{"compound": "orthorhombic MoPt₂", "space_group": "Immm", "system": "(100) facet, 5.5 Å film", "method": "r2SCAN meta-GGA", "average nearest-neighbor distance [Å]": 2.562, "film thickness (nucleus to nucleus) [Å]": 4.042, "minimum nearest-neighbour distance [Å]": 2.500}
{"compound": "tetragonal Hf₂Zn", "space_group": "I4/mmm", "system": "(100) facet, 6.4 Å film", "method": "r2SCAN meta-GGA", "average nearest-neighbor distance [Å]": 2.852, "film thickness (nucleus to nucleus) [Å]": 4.712, "minimum nearest-neighbour distance [Å]": 2.835}
{"compound": "tetragonal NbV₄Pt₅", "space_group": "P4/mmm", "system": "(101) facet, 10.7 Å film", "method": "r2SCAN meta-GGA", "average nearest-neighbor distance [Å]": 2.561, "film thickness (nucleus to nucleus) [Å]": 10.10, "minimum nearest-neighbour distance [Å]": 2.335}
{"compound": "monoclinic MgCd₃S₃Se", "space_group": "Cm", "system": "(010) facet, 6.2 Å film", "method": "HSE06 hybrid DFT", "average nearest-neighbor distance [Å]": 2.467, "film thickness (nucleus to nucleus) [Å]": 4.645, "minimum nearest-neighbour distance [Å]": 2.377}
{"compound": "hexagonal Y₂SnC", "space_group": "P6₃/mmc", "system": "(11-20) facet, 7.2 Å film", "method": "r2SCAN meta-GGA", "average nearest-neighbor distance [Å]": 2.476, "film thickness (nucleus to nucleus) [Å]": 5.300, "minimum nearest-neighbour distance [Å]": 2.297}
{"compound": "orthorhombic Au₄Ag₃", "space_group": "Immm", "system": "(010) facet, 10.2 Å film", "method": "r2SCAN meta-GGA", "average nearest-neighbor distance [Å]": 2.871, "film thickness (nucleus to nucleus) [Å]": 8.254, "minimum nearest-neighbour distance [Å]": 2.863}
{"compound": "tetragonal WRh", "space_group": "P4/mmm", "system": "(101) facet, 6.7 Å film", "method": "r2SCAN meta-GGA", "average nearest-neighbor distance [Å]": 2.678, "film thickness (nucleus to nucleus) [Å]": 4.384, "minimum nearest-neighbour distance [Å]": 2.671}
{"compound": "orthorhombic RbIO₃", "space_group": "Pmn2₁", "system": "(100) facet, 12.6 Å film", "method": "HSE06 hybrid DFT", "average nearest-neighbor distance [Å]": 2.027, "film thickness (nucleus to nucleus) [Å]": 11.60, "minimum nearest-neighbour distance [Å]": 1.787}
{"compound": "K4BeP2", "space_group": "R-3m", "system": "(11-20) surface, 13.8 Å film", "method": "HSE06 hybrid DFT", "average nearest-neighbor distance [Å]": 2.680, "film thickness (nucleus to nucleus) [Å]": 11.29, "minimum nearest-neighbour distance [Å]": 1.985}
{"compound": "In2Ga2S5Se", "space_group": "C2", "system": "(100) surface, 18.6 Å film", "method": "HSE06 hybrid DFT", "average nearest-neighbor distance [Å]": 2.318, "film thickness (nucleus to nucleus) [Å]": 19.93, "minimum nearest-neighbour distance [Å]": 2.189}
{"compound": "tetragonal Co₂PtSi₂", "space_group": "P4/mbm", "system": "(100) facet, 6.6 Å film", "method": "r2SCAN meta-GGA", "average nearest-neighbor distance [Å]": 2.366, "film thickness (nucleus to nucleus) [Å]": 5.230, "minimum nearest-neighbour distance [Å]": 2.329}
{"compound": "RuNi2Cu", "space_group": "P4/mmm", "system": "(110) surface, 7.3 Å film", "method": "r2SCAN meta-GGA", "average nearest-neighbor distance [Å]": 2.444, "film thickness (nucleus to nucleus) [Å]": 5.353, "minimum nearest-neighbour distance [Å]": 2.422}
{"compound": "tetragonal ScCoBN", "space_group": "P4/nmm", "system": "(100) facet, 8.2 Å film", "method": "r2SCAN meta-GGA", "average nearest-neighbor distance [Å]": 1.768, "film thickness (nucleus to nucleus) [Å]": 6.802, "minimum nearest-neighbour distance [Å]": 1.408}
{"compound": "tetragonal Ni₄InSn₆", "space_group": "I-42m", "system": "(001) facet, 9.4 Å film", "method": "r2SCAN meta-GGA", "average nearest-neighbor distance [Å]": 2.563, "film thickness (nucleus to nucleus) [Å]": 8.616, "minimum nearest-neighbour distance [Å]": 2.463}
{"compound": "rhombohedral CoCu₂Al₄", "space_group": "R-3m", "system": "(11-20) facet, 6.9 Å film", "method": "r2SCAN meta-GGA", "average nearest-neighbor distance [Å]": 2.468, "film thickness (nucleus to nucleus) [Å]": 5.736, "minimum nearest-neighbour distance [Å]": 2.353}
{"compound": "tetragonal Hf₂PdCu₂", "space_group": "P4/mbm", "system": "(100) facet, 10.2 Å film", "method": "r2SCAN meta-GGA", "average nearest-neighbor distance [Å]": 2.565, "film thickness (nucleus to nucleus) [Å]": 8.754, "minimum nearest-neighbour distance [Å]": 2.425}
{"compound": "Fe₄Pt₂Pd₂Ni", "system": "(100)-oriented film, about 11 Å thick (on the ordered crystal's own axes), with Ag for the outermost Pd", "method": "DFT (PBEsol)", "average nearest-neighbor distance [Å]": 2.509, "thickness between the outermost atoms [Å]": 9.504, "first-neighbor distance from a substitutional site to the film's host atoms [Å]": 2.633}
{"compound": "orthorhombic BaCrO₄", "space_group": "Pnma", "system": "(100) facet, 4.5 Å film", "method": "HSE06 hybrid DFT", "average nearest-neighbor distance [Å]": 1.798, "film thickness (nucleus to nucleus) [Å]": 3.829, "minimum nearest-neighbour distance [Å]": 1.613}
{"compound": "tetragonal Hf₄ZrC₂N₃", "space_group": "I4mm", "system": "(110) facet, 4.6 Å film", "method": "r2SCAN meta-GGA", "average nearest-neighbor distance [Å]": 2.194, "film thickness (nucleus to nucleus) [Å]": 2.477, "minimum nearest-neighbour distance [Å]": 2.133}
{"compound": "tetragonal Hf₅Ru₄Co", "space_group": "P4/mmm", "system": "(101) facet, 12.5 Å film", "method": "r2SCAN meta-GGA", "average nearest-neighbor distance [Å]": 2.640, "film thickness (nucleus to nucleus) [Å]": 11.62, "minimum nearest-neighbour distance [Å]": 2.429}
{"compound": "monoclinic TaNb₃As₂P₂", "space_group": "Cm", "system": "(010) facet, 8.4 Å film", "method": "r2SCAN meta-GGA", "average nearest-neighbor distance [Å]": 2.485, "film thickness (nucleus to nucleus) [Å]": 6.977, "minimum nearest-neighbour distance [Å]": 2.389}
{"compound": "Zr2Ag3", "space_group": "P4/nmm", "system": "(100) surface, 3.5 Å film", "method": "r2SCAN meta-GGA", "average nearest-neighbor distance [Å]": 2.814, "film thickness (nucleus to nucleus) [Å]": 1.787, "minimum nearest-neighbour distance [Å]": 2.790}
{"compound": "CaCo2SiP", "space_group": "I4mm", "system": "(100) surface, 3.8 Å film", "method": "r2SCAN meta-GGA", "average nearest-neighbor distance [Å]": 2.299, "film thickness (nucleus to nucleus) [Å]": 2.542, "minimum nearest-neighbour distance [Å]": 2.139}
{"compound": "tetragonal CaTaIr", "space_group": "P4/nmm", "system": "(100) facet, 6.7 Å film", "method": "r2SCAN meta-GGA", "average nearest-neighbor distance [Å]": 2.731, "film thickness (nucleus to nucleus) [Å]": 4.393, "minimum nearest-neighbour distance [Å]": 2.433}
{"compound": "rhombohedral TaMo₇", "space_group": "R-3m", "system": "(10-10) facet, 3.9 Å film", "method": "r2SCAN meta-GGA", "average nearest-neighbor distance [Å]": 2.449, "film thickness (nucleus to nucleus) [Å]": 2.511, "minimum nearest-neighbour distance [Å]": 2.284}
{"compound": "rhombohedral SnZnSSe", "space_group": "R3m", "system": "freestanding sheet, 3 layers", "method": "rev-vdW-DF2", "average nearest-neighbor distance [Å]": 2.503, "thickness between the outermost atoms [Å]": 20.78, "mean spacing of neighbouring layers [Å]": 7.950}
{"compound": "Sr2Pd2Ga", "space_group": "Immm", "system": "(100) surface, 8.6 Å film", "method": "r2SCAN meta-GGA", "average nearest-neighbor distance [Å]": 2.718, "film thickness (nucleus to nucleus) [Å]": 6.976, "minimum nearest-neighbour distance [Å]": 2.475}
{"compound": "monoclinic Sc₂Zr₂O₇", "space_group": "C2/m", "system": "(110) facet, 5.3 Å film", "method": "HSE06 hybrid DFT", "average nearest-neighbor distance [Å]": 1.972, "film thickness (nucleus to nucleus) [Å]": 4.316, "minimum nearest-neighbour distance [Å]": 1.928}
{"compound": "tetragonal Ta₄Mo", "space_group": "I4/m", "system": "(100) facet, 7.3 Å film", "method": "r2SCAN meta-GGA", "average nearest-neighbor distance [Å]": 2.701, "film thickness (nucleus to nucleus) [Å]": 6.176, "minimum nearest-neighbour distance [Å]": 2.681}
{"compound": "cubic WMo", "space_group": "Fd-3m", "system": "(111) facet, 10.9 Å film", "method": "r2SCAN meta-GGA", "average nearest-neighbor distance [Å]": 2.600, "film thickness (nucleus to nucleus) [Å]": 9.492, "minimum nearest-neighbour distance [Å]": 2.474}
{"compound": "SrPd₄Bi₂", "system": "(001)-oriented film, about 11 Å thick (on the ordered crystal's own axes), with As for the outermost Bi", "method": "DFT (PBEsol)", "average nearest-neighbor distance [Å]": 2.666, "thickness between the outermost atoms [Å]": 8.971, "first-neighbor distance from a substitutional site to the film's host atoms [Å]": 2.511}
{"compound": "tetragonal Fe₅Co₃Pt₂", "space_group": "P4/mmm", "system": "(110) facet, 7.7 Å film", "method": "DFT (PBEsol)", "average nearest-neighbor distance [Å]": 2.435, "film thickness (nucleus to nucleus) [Å]": 5.997, "minimum nearest-neighbour distance [Å]": 2.340}